DFT-PBEsol gives VTiSiGe3 [C2] a formation energy of -0.42 eV/atom.
revTPSS gives TaTi$_{2}$W$_{3}$ [No. 65] (remark: doubtful: it includes the strain energy of another functional's geometry) a formation energy of 0.05 eV/atom.
DFT-r2SCAN predicts that RbYSe2 [R-3m] has a formation energy of -2.05 eV/atom.
DFT-r2SCAN gives Ra2Be4AsP3 [Amm2] a formation energy of -0.77 eV/atom.
DFT-HSE06 gives CPb$_{3}$ [No. 156] a formation energy of 0.84 eV/atom.
PET-MAD-S 1.6+D3(BJ) (machine-learned potential) predicts that Al$_{2}$In$_{3}$N$_{5}$ [No. 44] has a formation energy of -0.72 eV/atom.
rMS-RPBEl predicts that Al$_{5}$In$_{2}$P$_{7}$ [No. 119] (remark: doubtful: it includes the strain energy of another functional's geometry) has a formation energy of -0.52 eV/atom.
DFT (LDA) predicts that HgPbS$_{2}$ [No. 156] has a formation energy of -0.29 eV/atom.
rVV10 predicts that Al$_{2}$Ge [No. 194] has a formation energy of 0.18 eV/atom.
DFT-HSE06 predicts that BaSiZn$_{3}$ [No. 107] (remark: doubtful: it includes the strain energy of another functional's geometry) has a formation energy of -0.26 eV/atom.
PET-MAD-S 1.6 (machine-learned potential) predicts that HfNbCSn [P-6m2] has a formation energy of -0.69 eV/atom.
PET-OMAD-S (machine-learned potential) predicts that Hg4SSeTe2 [P3m1] has a formation energy of -0.14 eV/atom.
MS0 predicts that Au2Al2STeSe2 [C2] has a formation energy of -0.52 eV/atom.
optB86b-vdW gives InKO$_{2}$ [No. 160] a formation energy of -1.76 eV/atom.
DFT-HSE06 predicts that TaPt2 [Cmcm] has a formation energy of -0.94 eV/atom.
WC gives LaLiO$_{2}$ [No. 194] a formation energy of -2.90 eV/atom.